Simulation summary

[r²SCAN] low-density a-InGaZnO4 (ρ = 4.75 g/cm³), O atom (bonded to 2 Ga and 1 Zn; 2.89 Å from the defect) at an O vacancy holding one H (charge -1; as H on metal; the missing O was bonded to 1 In, 2 Ga and 1 Zn; nearest metals Ga at 1.9 Å, Ga at 2.2 Å, In at 2.3 Å, Ga at 2.9 Å and Zn at 3.0 Å) (remark: such values missed their lab check; a learned potential made the glass; metals trap two of the electrons, and in HSE06 such forms are almost never as stable as charge +1): ¹⁷O quadrupole coupling constant (C_Q) = 4.80 MHz, asymmetry η_Q of the quadrupole coupling tensor = 0.70